Within DFT (r2SCAN), V6Ga2N in I4/mmm is found to have a ΔH_f of -0.54 eV atom⁻¹.

Within r2SCAN+rVV10, Si2H6Se in P43212 is found to have a ΔH_f of -0.09 eV atom⁻¹.

Within DFT (r2SCAN), YNb2Al4 in I4/mmm is found to have a ΔH_f of -0.48 eV atom⁻¹.

CaZnIrO5 in C2/c was studied in DFT (r2SCAN), where its ΔH_f equals -1.60 eV atom⁻¹.

RbCmSe2 in R-3m was studied in r2SCAN+rVV10, where its ΔH_f equals -1.93 eV atom⁻¹.

Rb2Tb2ZrS6 in C2/m was studied in r2SCAN+rVV10, where its ΔH_f equals -2.09 eV atom⁻¹.

Rb2Cu3Br8 in P-1 was studied in r2SCAN+rVV10, where its ΔH_f equals -0.89 eV atom⁻¹.

Hf5ZrFe4 in P4/mmm was studied in DFT (r2SCAN), where its ΔH_f equals -0.08 eV atom⁻¹.

MgZn3 in Pmmn was studied in DFT (r2SCAN), where its ΔH_f equals -0.07 eV atom⁻¹.

MoFeSi in Pnma was studied in DFT (r2SCAN), where its ΔH_f equals -0.30 eV atom⁻¹.

Within DFT (r2SCAN), Ca2CuZn in P4/mmm is found to have a ΔH_f of -0.10 eV atom⁻¹.

InSbI4 in C2/m was studied in r2SCAN+rVV10, where its ΔH_f equals -0.36 eV atom⁻¹.